Mg3InLa2PtLi in Cm
functional: r2SCAN meta-GGA
computed energy band gap: 0.00 eV